{"formula": "beta-Si₃N₄", "case": "Fe at the Si position, charge 0, spin 2, about Cs symmetry, nucleus: N with 2 Si at 1.73 to 1.74 Å and 1 Fe at 1.81 Å, 1.81 Å from the atom with the most spin", "xc": "r²SCAN on HSE06 geometries", "remark": "the ground state is unsure; the sign means little, as η is near 1", "¹⁴N nuclear quadrupole coupling constant [MHz]": 2.59}